DFT results

Q: What does HSE06+D3 give for Al2SeS2 (space group I41md)?
A: The calculated min. direct gap is 3.82 eV, the ρ is 2.84 g/cm3 and the E_hull (compound itself excluded from the hull) is 65 meV per atom.